{"formula": "a-InGaZnO4 (low density, 5.53 g/cc)", "case": "Ga atom (bonded to 4 O; 2.90 Å from the defect) at interstitial H (charge +1; as a hydroxyl; nearest metals Ga at 2.4 Å, In at 2.7 Å, Ga at 2.8 Å, Zn at 2.9 Å and Ga at 2.9 Å)", "xc": "DFT (r2SCAN)", "remark": "not checked against measurements; a learned potential made the glass; without the cell's charged background, about 0.2 eV higher per unit of positive charge; with the core hole its sign may differ", "initial-state Ga 1s binding-energy shift (relative to its element's mean in the defect-free film) [eV]": 0.11, "initial-state Ga 1s binding-energy shift (relative to the same atom without the defect) [eV]": 0.17}